Computed values

The reaction O-H* + ZrBr4 → O-ZrBr3* + HBr (first ligand exchange) on α-cristobalite SiO2(101) surface with 4.9 single silanol groups/nm² (lateral cell size 1.63 nm²) was studied in HSE06-D3(BJ)//r2SCAN+rVV10, where its calculated gap of the thin slab with its surface states (before the step) equals 7.75 eV, its highest occupied level of the slab (before the step, relative to vacuum) equals -9.19 eV, its lowest unoccupied level of the slab (before the step, relative to vacuum) equals -1.44 eV, its calculated gap of the thin slab with its surface states (after the step, with any gaseous product gone) equals 4.84 eV, its highest occupied level of the slab (after the step, with any gaseous product gone, relative to vacuum) equals -8.17 eV and its lowest unoccupied level of the slab (after the step, with any gaseous product gone, relative to vacuum) equals -3.33 eV.